Computed values

HSE06 gives interstitial Au in α-As2Te3 (space group C2/m) (remark: this charge state isn't settled) a distance from the Au atom to its nearest neighbour, As (charge +1) of 2.58 Å and a distance from the Au atom to its nearest neighbour, As (charge -1) of 2.54 Å.